Computed values

* TaWMo2, thin film exposing the (010) face, thickness: approx. 9 Å, indexing: ordered cell: r2SCAN density of states within about 0.2 eV of the Fermi level 0.696 states/eV per atom
* monoclinic CoTi2S4 (C2/m), (001) slab, 15.3 Å slab: PBEsol density of states within about 0.2 eV of the Fermi level 0.549 states/eV per atom
* Nb3IrPt2 (P4/mmm): PBEsol density of states within about 0.2 eV of the Fermi level 0.656 states/eV per atom
* monoclinic CoCrP2 (P21/m), (010) slab, 10.7 Å slab: r2SCAN density of states within about 0.2 eV of the Fermi level 0.502 states/eV per atom, spin polarisation near the Fermi level -17.70 %, largest spin moment on one atom 2.183 μB
* hexagonal Y2AuCuSi2 (P-6m2): r2SCAN density of states within about 0.2 eV of the Fermi level 0.412 states/eV per atom
* tetragonal Au5Ag4Ge (P4/mmm): r2SCAN density of states within about 0.2 eV of the Fermi level 0.301 states/eV per atom
* Fe10Si, thin film exposing the (100) face, roughly 10 Å in thickness, outermost Fe sites occupied by Ru: r2SCAN density of states within about 0.2 eV of the Fermi level 0.625 states/eV per atom, spin polarisation near the Fermi level -32.54 %, largest spin moment on one atom 3.027 μB
* hexagonal TiPtGa (P63/mmc): TM density of states within about 0.2 eV of the Fermi level 0.608 states/eV per atom
* ScHfCuGa (F-43m), (110) surface, 9.2 Å film: r2SCAN (remark: doubtful) density of states within about 0.2 eV of the Fermi level 0.607 states/eV per atom, largest spin moment on one atom 0.384 μB
* monoclinic LaTiO3 (lanthanum titanium trioxide) (C2/m), (001) slab, 17.5 Å slab: LDA density of states within about 0.2 eV of the Fermi level 0.371 states/eV per atom
* tetragonal Sc4SbTe3 (I4/mmm), (100) slab, 8.7 Å slab: HSE06 density of states within about 0.2 eV of the Fermi level 0.472 states/eV per atom
* tetragonal Cu7GaSi2 (I4/mmm), (100) slab, 4.0 Å slab: r2SCAN density of states within about 0.2 eV of the Fermi level 0.299 states/eV per atom
* CoAu3Al6 (P3m1): HSE06 density of states within about 0.2 eV of the Fermi level 0.151 states/eV per atom
* D03 Fe3Ge, (110) slab, 8.0 Å slab: r2SCAN+rVV10 density of states within about 0.2 eV of the Fermi level 0.724 states/eV per atom, spin polarisation near the Fermi level -44.02 %, largest spin moment on one atom 2.862 μB
* Ba3Ag2Sn2 (C2/m), (010) surface, 12.4 Å film: HSE12 density of states within about 0.2 eV of the Fermi level 0.385 states/eV per atom
* RuRhCoAl3 (P3m1), (11-20) surface, 4.1 Å film: r2SCAN density of states within about 0.2 eV of the Fermi level 0.599 states/eV per atom, spin polarisation near the Fermi level -15.35 %, largest spin moment on one atom 1.874 μB